crystal	space group	case	functional	remark	defect formation energy [eV]
intermetallic CaSc2Zn9	C2/m, No. 12	neutral vacancy on the Zn sublattice (V_Zn) (site 1 of 4), 36-atom cell, from the pure elements	HSE06	doubtful: it includes the strain energy of another functional's geometry	1.69
intermetallic CaZnIn	P31m, No. 157	neutral vacancy on the In sublattice (V_In) (next to 6 Ca and 3 Zn), 27-atom cell, from the pure elements	PET-OMAD-S (machine-learned potential)	-	0.86
Ca2Ni3ZnSi4 (calcium nickel zinc silicide)	P-4m2, No. 115	neutral vacancy on the Si sublattice (V_Si) (site 2 of 3), 30-atom cell, from the pure elements	SevenNet-0 (machine-learned potential)	-	1.74
intermetallic MoPt6Ni5	Cmmm, No. 65	neutral vacancy on the Pt sublattice (V_Pt) (next to 2 Mo, 6 Ni and 4 Pt), 36-atom cell, from the pure elements	PET-OMat-S (machine-learned potential)	-	1.66
intermetallic RhPt3Al4	R3, No. 146	neutral vacancy on the Al sublattice (V_Al) (next to 6 Al, 6 Pt and 1 Rh), 32-atom cell, from the pure elements	MS-B86bl	doubtful: it includes the strain energy of another functional's geometry	3.23
TiBiAl2O6 (titanium bismuth aluminum oxide)	R3, No. 146	neutral vacancy on the Ti sublattice (V_Ti), 40-atom cell, from the pure elements	r2SCAN	doubtful: the run may have ended in a false, metastable or unconverged electronic or spin state	2.20
Ge5Si	P21, No. 4	neutral vacancy on the Ge sublattice (V_Ge) (site 4 of 5), 24-atom cell, Si-rich	SOGGA11	doubtful: it includes the strain energy of another functional's geometry	2.29
In2Al2AsSb3	P3m1, No. 156	neutral As-on-Sb antisite defect (As_Sb) (site 1 of 3), 32-atom cell, from the pure elements	PET-OMat-S (machine-learned potential)	-	-0.28